DFT results

Within HSE, the point defect Se_As in cubic Al4Sb3As (space group P-43m, #215) (alloy with an ordered atomic arrangement) (remark: a further charge may be stable; this method missed its lab check) is found to have a most positive thermodynamically stable charge state of 1 e and a lowest stable charge state q of 0.00 e. The point defect Cr_Si in orthorhombic silicon carbodiimide nitride (space group Aea2, #41) was studied in HSE (remark: this method missed its lab check), where its most positive thermodynamically stable charge state equals 1 e. Within r2SCAN with HSE06 band edges, the point defect C_S in cubic Zn4SeS3 (space group P-43m, #215) (alloy with an ordered atomic arrangement) (remark: a charge may not be stable) is found to have a most positive thermodynamically stable charge state of 3 e. Within r2SCAN with HSE06 band edges, the point defect Ce_Al in CuAu-ordered GaAlAs2 (alloy with an ordered atomic arrangement) (remark: not checked against measurements) is found to have a most positive thermodynamically stable charge state of 1 e and a lowest stable charge state q of 0.00 e. Within DD-RSH-CAM, the point defect Mg_Al in tetragonal GaAlSb2 (gallium aluminum antimonide) (space group P-4m2, #115) (alloy with an ordered atomic arrangement) (remark: this method missed its lab check) is found to have a most positive thermodynamically stable charge state of 0.00 e and a lowest stable charge state q of -1 e. Within HSE, the point defect Si_Al in cubic Al8SbAs7 (space group F-43m, #216) (ordered alloy, 16e site, 3 As + 1 Sb neighbours at a mean 2.49 Å) (remark: this method missed its lab check) is found to have a most positive thermodynamically stable charge state of 1 e and a lowest stable charge state q of 0.00 e. Au on Ti's site in cubic SrTiO3 (space group Pm-3m) was studied in DD-RSH-CAM (remark: a further charge may be stable), where its most positive thermodynamically stable charge state equals 1 e and its lowest stable charge state q equals -3 e. Within HSE, the point defect Pd_Ge in zinc-blende GeSi (space group F-43m, #216) is found to have a most positive thermodynamically stable charge state of 1 e. The point defect P_Cd in cadmium(II) telluride was studied in HSE (remark: a further charge may be stable), where its most positive thermodynamically stable charge state equals 1 e and its lowest stable charge state q equals 0.00 e. Within r2SCAN with HSE06 band edges, the point defect Y_Mg in cubic MgZn3Se4 (magnesium zinc selenide) (space group P-43m, #215) (alloy with an ordered atomic arrangement) (remark: this method missed its lab check) is found to have a most positive thermodynamically stable charge state of 1 e and a lowest stable charge state q of 0.00 e. Within DD-RSH-CAM, the point defect N_O in zircon (ZrSiO4) (remark: a further charge may be stable; the carriers may be the host's own; a charge may not be stable; this method missed its lab check) is found to have a most positive thermodynamically stable charge state of 5 e. The point defect Be_Zn in tetragonal dizinc stannate (space group P4122, #91) (Wyckoff 4a site, 6-fold coordinated by O, mean neighbour distance 2.13 Å) was studied in r2SCAN with HSE06 band edges, where its most positive thermodynamically stable charge state equals 1 e and its lowest stable charge state q equals 0.00 e. The point defect Gd_Pb in B1 lead sulphide was studied in HSE (remark: a further charge may be stable; this method missed its lab check), where its most positive thermodynamically stable charge state equals 1 e and its lowest stable charge state q equals 0.00 e. The point defect I_P in cubic GaAl3P4 (gallium aluminum phosphide) (space group P-43m, #215) (alloy with an ordered atomic arrangement) was studied in HSE (remark: a further charge may be stable), where its most positive thermodynamically stable charge state equals 2 e and its lowest stable charge state q equals 0.00 e. Cl on O's site in MgZnO2 (space group Pmc21) (an ordered alloy, on the 2a site with 2 Mg + 2 Zn neighbours at a mean 1.98 Å) was studied in r2SCAN with HSE06 band edges (remark: a further charge may be stable; this method missed its lab check), where its most positive thermodynamically stable charge state equals 1 e and its lowest stable charge state q equals 0.00 e. Within r2SCAN with HSE06 band edges, the point defect Ar_i in normal spinel magnesium aluminum oxide (remark: a lower state may be missing; the carriers may be the host's own; a further charge may be stable) is found to have a most positive thermodynamically stable charge state of 2 e and a lowest stable charge state q of 0.00 e.